Simulation summary

HSE06 run on bixbyite In2O3 [Ia-3], Co on In's site, in its lowest form at each charge (remark: the supercell may bias an open shell's anisotropy; not checked against measurements) finished: change in formation energy at a hydrostatic volume change of -1.5% (charge +1, Fermi level at the valence band top) = -197 meV, change in formation energy at a hydrostatic volume change of +1.5% (charge +1, Fermi level at the valence band top) = 185 meV, change in formation energy at -2% biaxial strain in the (001) plane in the most favourable orientation (charge +1, Fermi level at the valence band top) = -237 meV, change in formation energy at +2% biaxial strain in the (001) plane in the most favourable orientation (charge +1, Fermi level at the valence band top) = 278 meV, change in formation energy at -1% strain under uniaxial stress along [110] in the most favourable orientation (charge +1, Fermi level at the valence band top) = -55 meV, change in formation energy at +1% strain under uniaxial stress along [110] in the most favourable orientation (charge +1, Fermi level at the valence band top) = 29 meV